DFT (r2SCAN) gives Cs2BaTe2O8 [Cm] a formation energy of -1.69 eV per atom. DFT (r2SCAN) gives Sr2YBiSe5 [C2/m] a formation energy of -1.77 eV per atom.